crystal  space group  system  method  result
Pt  Fm-3m  P on Pt's site at the top of the slip by 1/6[11-2] on (111)  r²SCAN  Bader charge of P (on the site nearest the fault plane) 0.46 e; distance from P to its nearest atom (on the site nearest the fault plane) 2.285 Å; Bader charge of P (far from the fault) 0.41 e; distance from P to its nearest atom (far from the fault) 2.288 Å; relaxation volume (far from the fault) 1.2 Å³
IrSi  Pnma  P trapped at a vacancy of Si, P next to 6 Ir and 2 Si  r²SCAN  Bader charge of P 0.11 e; Bader volume of P 12.2 Å³
Ni2Si  Pnma  P interstitial migration, P on the Si site with that atom kicked out in the ground state, at the highest saddle point for 3D diffusion, where P has 5 Ni and 2 Si neighbors  r²SCAN  Bader charge of P -0.68 e; Bader volume of P 12.5 Å³
zinc-blende GaP  F-43m  Cd atom occupying a Ga lattice site, charge state -1  r²SCAN  Bader charge of P (mean over 4 atoms 2.5 Å from the defect's centre) -0.81 e; Bader charge of Ga (mean over 12 atoms 3.9 Å from the defect's centre) 0.80 e
TaSi2  P6222  P bound to the Ta vacancy, P coordinated by 7 Si and 2 Ta  r²SCAN  Bader charge of P -1.00 e; Bader volume of P 16.5 Å³